{"compound": "CuAuF5", "space_group": "P-1, no. 2", "method": "r²SCAN", "remark": "with most of the surface rearranged", "elongation ratio of the Wulff shape": 1.46, "flatness of the equilibrium crystal shape": 1.91, "percentage of total facet area from the dominant form in the equilibrium morphology [%]": 37, "surface energy weighted by Wulff facet area fractions [J m-2]": 0.283, "nanoparticle formation energy (size 5 nm) [eV per atom]": -1.434, "sphericity of the Wulff shape": 0.79}
{"compound": "Ca7Au3", "space_group": "Pbca, no. 61", "method": "r²SCAN", "bulk modulus B0 [GPa]": 33}
{"compound": "YAuPb", "space_group": "F-43m, no. 216", "method": "r²SCAN", "bulk modulus B0 [GPa]": 80}
{"compound": "Fe3B2", "space_group": "P4/mbm, no. 127", "method": "r²SCAN", "E_form of the lowest-energy stoichiometric antisite pair [eV]": 3.53}
{"compound": "In", "space_group": "I4/mmm, no. 139", "method": "r²SCAN", "ρ_calc [g/cm³]": 7.25, "cohesive energy Ec [eV per atom]": 2.40, "density of states at the Fermi level [per eV per atom]": 0.409, "measured": "density 7.31 g/cm³ (face-centred tetragonal, 293 K), cohesive energy 57 kcal/mol (0 K, heat of sublimation)"}
{"compound": "Mg2GeS4", "space_group": "Pnma", "method": "r²SCAN", "cell volume per atom [Å³ per atom]": 20.6}
{"compound": "Al24WB7N32", "space_group": "P1, no. 1", "method": "r²SCAN", "ρ_calc [g/cm³]": 3.62, "formation energy ΔEcp relative to the most competing phases [meV/atom]": 254, "cohesive energy Ec [eV per atom]": 5.83}
{"compound": "Sn3GeTe4", "space_group": "R3m", "system": "interstitial Cu", "method": "a hydrogen-like model (on r2SCAN+rVV10's band mass)", "remark": "a hydrogen-like estimate", "EC − ED [eV]": 0.00, "min(ET − EV, EC − ET) for the deepest defect level [eV]": 0.00}